DFT results

Calculations on ZrNb3C2N2 [P3m1] with GGA-PBEsol yield an E_form of -1.1 eV atom⁻¹.

With revPBE, we obtain for FeCoNi [I4mm] (remark: doubtful: it includes the strain energy of another functional's geometry) an E_form of 0.0 eV atom⁻¹.

With vdW-DF-cx, we obtain for In6 S1 Se5 [Cm] (remark: doubtful: it includes the strain energy of another functional's geometry) an E_form of -0.5 eV atom⁻¹.

Calculations on Li4 Na3 O4 Rb1 [Pm] with SevenNet-0 (machine-learned potential) yield an E_form of -1.4 eV atom⁻¹.

With GGA-PBEsol, we obtain for CdHgSeTe [P3m1] (remark: doubtful: it includes the strain energy of another functional's geometry) an E_form of -0.3 eV atom⁻¹.

Calculations on B4 Br1 Cl1 La2 O8 [P1] with MACE-MPA-0 (machine-learned potential) yield an E_form of -2.9 eV atom⁻¹.

Calculations on Al2 Bi1 La3 O12 Sc2 [P-4] with PW91 (remark: doubtful: it includes the strain energy of another functional's geometry) yield an E_form of -3.2 eV atom⁻¹.

Calculations on In6Te3Se2S [P3m1] with SCAN (remark: doubtful: it includes the strain energy of another functional's geometry) yield an E_form of -0.5 eV atom⁻¹.

Calculations on In2Ga3AlSb4As2 [Cm] with GGA-PBEsol yield an E_form of -0.1 eV atom⁻¹.

With RPBE, we obtain for B1 C5 Li1 [Amm2] (remark: doubtful: it includes the strain energy of another functional's geometry) an E_form of -0.3 eV atom⁻¹.

Calculations on In6As3SbP2 [P31m] with PET-OMAD-S+D3(BJ) (machine-learned potential) yield an E_form of -0.1 eV atom⁻¹.

Calculations on Ge1 Si3 W2 [Amm2] with MS2 (remark: doubtful: it includes the strain energy of another functional's geometry) yield an E_form of -0.1 eV atom⁻¹.

In experiments on PbTe (Fm-3m), the formation enthalpy is -68.6 kJ/mol, or -0.355 eV/atom (altaite, 298.15 K). Calculations on B1 PbTe with PET-OMat-S (machine-learned potential) yield an E_form of -0.4 eV atom⁻¹.

Calculations on Ba2 O9 Sn3 Sr1 [P-3m1] with GGA-PBE yield an E_form of -2.2 eV atom⁻¹.

Calculations on Cd1 Mg1 O6 Zn4 [R3] with MACE-MPA-0 (machine-learned potential) yield an E_form of -1.7 eV atom⁻¹.

As measured, Ag2 Ge1 S3 (Cmc21) has a formation enthalpy of -198 kJ/mol (298 K, EMF). Calculations on Ag2 Ge1 S3 [Cmc21] with rSCAN (remark: doubtful: it includes the strain energy of another functional's geometry) yield an E_form of -0.3 eV atom⁻¹.